{"formula": "triclinic C₁₂H₆Cl₂N₄O₅", "sg": "P1̄", "xc": "r2SCAN+rVV10", "me* along [110] [m_e]": 4.0, "me* at 17° from [11̄1] [m_e]": 5.7}
{"formula": "cubic YFe₄Al", "sg": "F4̄3m", "xc": "DFT (r2SCAN)", "average partial charge on yttrium by Bader partitioning [e]": 1.48, "average partial charge on iron by Bader partitioning [e]": -0.45, "average partial charge on aluminum by Bader partitioning [e]": 0.33}
{"formula": "triclinic Co₂GeF₈", "sg": "P1̄", "xc": "r2SCAN+U", "average spin moment ms per Co site including the moments it induces [Bohr magnetons]": 3}
{"formula": "triclinic C₁₀H₁₂Cl₄CoN₂", "sg": "P1̄", "xc": "r2SCAN+rVV10 shifted to the HSE06 gap", "n(589 nm) at 40° from c": 1.59, "n (λ = 589 nm, E at 34° to b)": 1.76, "589 nm refractive index along an indicatrix axis inclined at 12° to a": 1.78}
{"formula": "CrNpCl6", "sg": "C2/m", "xc": "r2SCAN+U+rVV10", "me* along [101̄] [m_e]": 0.16, "me* along [101] [m_e]": 1.8, "electron m* (∥ b) [m_e]": 32}
{"formula": "rhombohedral Sc₄Cu₂ZnGa", "sg": "R3̄m", "xc": "DFT (r2SCAN)", "elastic constant C11 [GPa]": 164, "elastic constant C12 [GPa]": 60.3, "elastic constant C13 [GPa]": 47.2, "elastic constant C33 [GPa]": 171, "elastic constant C44 [GPa]": 38.6, "elastic constant C14 [GPa]": -19.1}
{"formula": "tetragonal Cu₂InGeTe₄", "sg": "I4̄2m", "xc": "r2SCAN+rVV10", "absorption cross section per particle volume (C_abs/V) for a small sphere immersed in water, 400 to 700 nm [μm²/μm³]": 8.9, "absorption cross section per particle volume (C_abs/V) for a small sphere immersed in water, 700 to 1350 nm [μm²/μm³]": 5.3}
{"formula": "monoclinic CsH₂PO₄", "sg": "P2₁/c", "xc": "DFT (r2SCAN)", "main component Vzz of the EFG tensor at Cs [×10²¹ V/m²]": -1.09, "Cs quadrupolar asymmetry parameter ηQ": 0.55, "Cs NQCC (absolute value) [MHz]": 0.091, "highest-frequency Cs NQR line [MHz]": 0.019, "main component Vzz of the EFG tensor at P [×10²¹ V/m²]": -3.77, "P quadrupolar asymmetry parameter ηQ": 0.73}
{"formula": "tetragonal NaGdCr₂O₈", "sg": "I4̄m2", "xc": "DFT (r2SCAN)", "average spin moment ms per Gd site including the moments it induces [Bohr magnetons]": 7}
{"formula": "ScCoSb", "sg": "F-43m", "xc": "r2SCAN + SOC", "orbital moment per Co atom (M ∥ c) [Bohr magnetons]": 0.068, "Co orbital magnetic moment (spin quantization axis along a) [Bohr magnetons]": 0.058}
{"formula": "SrPbMn2Cl8", "sg": "I-4m2", "xc": "r2SCAN+U+rVV10 shifted to the HSE06 gap", "refractive index perpendicular to the c axis at 589 nm": 1.81, "c-axis refractive index at 589 nm": 1.84}
{"formula": "tetragonal La₂ScIr₄Sb₃", "sg": "P4̄m2", "xc": "DFT (r2SCAN)", "minimum iridium–antimony bond distance d_min [angstrom]": 2.60, "minimum scandium–iridium bond distance d_min [angstrom]": 2.70, "minimum lanthanum–antimony bond distance d_min [angstrom]": 3.32}